At the r²SCAN+U level, Cu$_2$F$_{12}$K$_3$Mn$_2$ (space group P2) shows a largest atomic moment of 4.08 μB, a magnetisation of 0.31 T and a lead of parallel spins over the best other order of 31.6 meV per magnetic atom.
At the r2SCAN level, AlLu$_2$Os$_3$ (space group P6$_3$/mmc) shows a largest atomic moment of 0.40 μB, a magnetisation of 0.12 T, a size of the spin polarisation at Fermi level of 41 % and a lead of parallel spins over the best other order of 1 meV per magnetic atom.
At the PBE level, Ba2ScUO6 (space group Fm-3m) shows a largest atomic moment of 0.84 μB, a magnetisation of 0.07 T and a lead of parallel spins over the best other order of 0.0 meV per magnetic atom.
At the PBE level, CrO(OH) (space group Pmn21) shows a largest atomic moment of 2.31 μB, a magnetisation of 0.00 T and a lead of parallel spins over the best other order of -30 meV per magnetic atom.